Calculated properties

- tetragonal Sr2Pt4Ga3Si in P-4m2, no. 115: DFT-r2SCAN DOS at E_F with SOC 0.55 per eV per atom
- Ti3TaSn2C2 in P3m1: DFT-r2SCAN DOS at E_F with SOC 0.46 per eV per atom